{"compound": "Ac2MnO4", "space_group": "I4/mmm", "method": "r2SCAN+rVV10", "maximum local moment m_max [μB]": 3.96, "μ_0M_s [T]": 0.00, "magnetic energy difference ΔE = E_other − EFM (lowest-energy other order) [meV per magnetic atom]": -18}
{"compound": "Fe2CoNi", "space_group": "Fm-3m", "method": "DFT-PBE", "average volume per atom [Å3/atom]": 12}
{"compound": "γ-lithium iron(III) oxide", "method": "DFT-HSE06", "average volume per atom [Å3/atom]": 9}
{"compound": "U2Mn3FeGe4", "space_group": "P4/nmm", "method": "DFT-r2SCAN", "remark": "the magnetic order is undecided", "maximum local moment m_max [μB]": 3.59, "μ_0M_s [T]": 0.56, "abs(P(EF)) [%]": 33, "magnetic energy difference ΔE = E_other − EFM (lowest-energy other order) [meV per magnetic atom]": -62}
{"compound": "AgInI4", "space_group": "I-4, tetragonal", "method": "DFT-r2SCAN", "calculated E_gap [eV]": 2.4}
{"compound": "CsAgCu2Se2", "space_group": "P-31m, trigonal", "method": "DFT-PBE", "density ρ [g cm⁻³]": 4.41, "energy relative to competing phases [meV/atom]": 5, "cohesive energy (E_coh) [eV atom⁻¹]": 3.06}
{"compound": "Fe3Al2Si3", "space_group": "P-1", "method": "DFT-r2SCAN", "magnetization M [μB/atom]": 0.0}
{"compound": "Na2CdS2", "space_group": "P42/nmc", "method": "DFT-r2SCAN", "magnetization M [μB/atom]": 0.0}
{"compound": "TiMnCo2H", "space_group": "Immm, orthorhombic", "method": "DFT-r2SCAN", "calculated E_gap [eV]": 0.0}
{"compound": "(HClO)(BrClO)", "space_group": "P21, monoclinic", "method": "r2SCAN+D4", "density ρ [g cm⁻³]": 2.25, "energy relative to competing phases [meV/atom]": 250}
{"compound": "VTcF6", "space_group": "R-3, rhombohedral", "method": "r2SCAN+U", "maximum local moment m_max [μB]": 2.10, "μ_0M_s [T]": 0.00, "magnetic energy difference ΔE = E_other − EFM (lowest-energy other order) [meV per magnetic atom]": -108}
{"compound": "LiFe3O4", "space_group": "C2/m", "method": "r2SCAN+U", "enthalpy of formation [eV atom⁻¹]": -1.7}
{"compound": "K35F37", "space_group": "P-1", "method": "r2SCAN+rVV10", "average volume per atom [Å3/atom]": 18}
{"compound": "Rh3Te8", "space_group": "R-3", "method": "DFT-r2SCAN", "density ρ [g cm⁻³]": 8.02, "energy relative to competing phases [meV/atom]": -10, "cohesive energy (E_coh) [eV atom⁻¹]": 3.53, "electronic density of states at the Fermi level N(EF) [per eV per atom]": 0.30}
{"compound": "AuCu3-type YTl3", "system": "(1 1 0) slab", "method": "DFT-r2SCAN", "γ_surf [J/m²]": 0.7}
{"compound": "LiNiF4", "space_group": "P1, triclinic", "method": "r2SCAN+U", "density ρ [g cm⁻³]": 3.98, "energy relative to competing phases [meV/atom]": 41}